DFT results

SnSi7C2 [Cm], neutral Si vacancy (site 4 of 7), 30-atom cell, from the pure elements | DFT-PBEsol (remark: doubtful: a missing or small moment may come from starting with too little spin, or none) | E_f: 3.29 eV